HSE06+D3 gives ZrSn2PtSe8 [P2/m] (at 1 GPa) a longest distance from Se to its first shell of neighbours of 2.708 Å and a change in volume of -4.386 %.
r2SCAN+D3(BJ) predicts that HfSSe [C2/m, #12] (pressurized to 6 GPa) has a longest distance from Se to its first shell of neighbours of 2.630 Å and a change in volume of -11.30 %.
DFT (r2SCAN) predicts that LuNbSe4 [C2/c, #15] (biaxially strained by -1% in the (001) plane) has a longest distance from Se to its first shell of neighbours of 2.949 Å and a strain normal to the (001) plane of 0.871 %.
hybrid DFT (HSE06) predicts that AgZnGaSe3 [Cm] (+1% uniaxial strain along [010]) has a longest distance from Se to its first shell of neighbours of 2.663 Å and a mean transverse strain of -0.294 %.
hybrid DFT (HSE06) gives Tl2Cu2ZrSe4 [C2/m, #12] (biaxially strained by +0.5% in the (001) plane) a longest distance from Se to its first shell of neighbours of 2.722 Å.
DFT (PBEsol) gives TeSe3O [P1] a longest distance from Se to its first shell of neighbours of 2.776 Å.
HSE06+D3 gives SnGe2SSe5 [Cm] (+0.8% biaxial strain in the (001) plane) a longest distance from Se to its first shell of neighbours of 2.694 Å and a strain normal to the (001) plane of -0.598 %.
r2SCAN+rVV10 gives PbBi2Te2Se2 [P2/m] (-3% uniaxial strain along [100]) a longest distance from Se to its first shell of neighbours of 3.269 Å and a mean transverse strain of 0.994 %.
HSE06+D3 predicts that C4H8N2O2Se [P-1, #2] (uniaxially strained by +3% along [010]) has a longest distance from Se to its first shell of neighbours of 1.931 Å and a mean transverse strain of -0.751 %.
rev-vdW-DF2 predicts that selenium (Se) [C2221, #20] (uniaxially strained by -2% along [010]) has a longest distance from Se to its first shell of neighbours of 2.517 Å and a mean transverse strain of 1.070 %.
rVV10 gives SiMnSe4 [C2/m, #12] (biaxially strained by +0.5% in the (100) plane) a longest distance from Se to its first shell of neighbours of 2.515 Å and a strain normal to the (100) plane of -0.685 %.
r2SCAN+D3(BJ) predicts that PtNb2Se6 [C2/m] (+0.8% biaxial strain in the (010) plane) has a longest distance from Se to its first shell of neighbours of 2.753 Å and a strain normal to the (010) plane of -0.225 %.